{"formula": "ZrSnS3", "sg": "Pnma", "xc": "LDA", "ω_max(Γ) with LO-TO splitting [1/cm]": 338}
{"formula": "indium phosphide", "xc": "r2SCANh", "ω_max(Γ) with LO-TO splitting [1/cm]": 345, "zone-centre longitudinal optic mode frequency [1/cm]": 345, "measured": "zone-centre LO phonon 345 cm⁻¹ (bulk reference value)"}
{"formula": "spinel LiTi2O4", "sg": "Fd-3m", "xc": "BLYP", "remark": "the same as without the splitting, since it is a metal in BLYP", "ω_max(Γ) with LO-TO splitting [1/cm]": 608}
{"formula": "villiaumite (sodium fluoride)", "xc": "r2SCAN+D4", "ω_max(Γ) with LO-TO splitting [1/cm]": 423, "zone-centre longitudinal optic mode frequency [1/cm]": 423, "measured": "zone-centre LO phonon 414 cm⁻¹ (infrared reflectivity oscillator fit)"}
{"formula": "calomel (mercurous chloride)", "xc": "revPBE+D3", "ω_max(Γ) with LO-TO splitting [1/cm]": 267}
{"formula": "Ba2CuTeO6", "sg": "C2/m", "xc": "HSE06", "ω_max(Γ) with LO-TO splitting [1/cm]": 747}
{"formula": "zincblende zinc sulfide", "sg": "F-43m", "xc": "LDA", "ω_max(Γ) with LO-TO splitting [1/cm]": 348, "zone-centre longitudinal optic mode frequency [1/cm]": 348, "measured": "zone-centre LO phonon 350 cm⁻¹ (zincblende, 298 K, Raman scattering)"}
{"formula": "calcium fluoride", "sg": "Fm-3m", "xc": "GGA-PBE", "ω_max(Γ) with LO-TO splitting [1/cm]": 448, "zone-centre longitudinal optic mode frequency [1/cm]": 448, "measured": "zone-centre LO phonon 473 cm⁻¹ (fluorite)"}